First-principles data

According to r2SCAN, the (110) surface of CaAl4 (I4/mmm) has a vacuum work function of 3.93 eV.

At the r2SCAN level, Ti3Al7 (C2/m) shows a magnetization M of 0.00 μB per atom.

According to r2SCAN, SbB3O6 (C2) has a crystal density of 3.76 g/cc, a decomposition energy (negative if stable) of -26 meV/atom and a cohesion energy of 6.10 eV atom⁻¹.

According to the study of a defect (r2SCAN+rVV10, against HSE06's band edges), the Zn_i defect in ZrSe2 (P-3m1, #164) has a defect formation energy at mid-gap under the most favorable growth conditions of -0.42 eV and an interstitial E_f at E_F = E_g/2 (elemental chemical potential) of -0.67 eV.

According to a search for hops corrected in HSE06 (with a learned potential, which alone relaxed some or all structures), pyrochlore Gd2Ru2O7 has an O vacancy migration barrier for 3D diffusion (HSE06) of 0.71 eV.

At the r2SCAN level, NbAg8Ge7Si8P24 (Cm) shows a magnetization M of 0.00 μB per atom.

At the r2SCAN level, LiGaSi2O6 (C2/c) shows a modulus of elasticity in shear of 70 GPa and a Young's modulus E of 178 GPa.

According to RPBE, the (210) facet of B2 FeCo (Pm-3m, #221) has a specific surface energy of 2.32 J/m2.